crystal	system	method	remark	log10 of the zero-point-corrected reverse rate per second (at 125 °C)	log10 of the zero-point-corrected reverse rate per second (at 400 °C)
SiO2 on Si0.75Ge0.25(001) strained to Si	Si dangling bond (backed by two Si and one Ge, a centre of the Pb family) near the interface, 0.9 Å into the Si0.75Ge0.25 from interface 1, total charge 0, reaction: Si-H + HF → Si-F + H2	r2SCAN + transition-state theory with a kT/h prefactor	one path at one site in one model; the products have a lower arrangement; not checked against measurements	-12.0	-1.6
O vacancy close to the Si(001)/Si4O5N2 interface	0.3 Å into the amorphous Si4O5N2 from interface 1, total charge +1, reaction: Si-H-Si → Si-Si + H on a nearby anion	HSE06 + transition-state theory with a kT/h prefactor	one path at one site in one model; an end point may not be fully relaxed; more than one step, with one saddle converged; the products have a lower arrangement; not checked against measurements	8.6	10.6